Calculated properties

We ran DFT-r2SCAN on a complex of N replacing O and W replacing In in bixbyite indium(III) oxide (charge +2, C1 symmetry, local vibrational mode: the 5th highest of 6, in a phonon gap) (remark: its lab check passed, but had no case like this) and found that its harmonic ¹⁴N → ¹⁵N isotope shift for the defect N atom is -1.2 cm^-1.

We ran DFT-r2SCAN on a complex of N replacing O and N replacing O in θ-aluminum oxide (space group C2/m, monoclinic) (charge +2, at a 3-fold site of O, Ci symmetry, local vibrational mode: the only one, mainly a stretch of N-N) (remark: its lab check passed, but had no case like this) and found that its harmonic wavenumber shift Δν for double ¹⁵N-for-¹⁴N substitution of the defect's two nitrogen atoms is -50.8 cm^-1.

When a complex of Hf replacing La and interstitial H in A-type lanthana (charge 0, at a 4-fold site of O, Cs symmetry, local vibrational mode: the 2nd highest of 5) is calculated with DFT-r2SCAN, the deuterium isotopic shift Δν in the harmonic approximation (D substituted for the defect H) is -241.8 cm^-1 and the ratio of harmonic wavenumbers before and after replacing the H atom in the defect with deuterium is 1.354.

When a complex of N replacing As and O replacing As in zinc blende gallium arsenide (space group F4̄3m, cubic) (charge +1, Cs symmetry, local vibrational mode: the 4th highest of 6, shared by the defect's N and O) is calculated with DFT-r2SCAN, the harmonic ¹⁴N → ¹⁵N isotope shift for the defect N atom is -10.4 cm^-1 and the ν_harm(¹⁸O) − ν_harm(¹⁶O) for isotopic substitution of the defect O is -16.5 cm^-1.